{"formula": "β-Si3N4(0001) with 6.0 NH2 and 6.0 NH per nm²", "case": "N atom (in C6H18N3Ti; bonded to 2 C and Ti; one of 3 alike) of the adsorbed product of the step N-H* + Ti(NMe2)4 → N-Ti(NMe2)3* + HNMe2, coverage 0.67 per nm²", "xc": "r2SCAN on r2SCAN+rVV10 geometries", "remark": "the product may have lower forms", "atoms-in-molecules (AIM) charge on N in the ground state [e]": -1.25, "N Bader charge (core-hole state, incl. hole charge) [e]": -1.19, "ΔN_Bader of the adsorbate (core-hole state minus ground state, overestimates charge transfer)": 0.16, "CLS_max − CLS_min for N 1s over like atoms (initial state) [eV]": 0.44}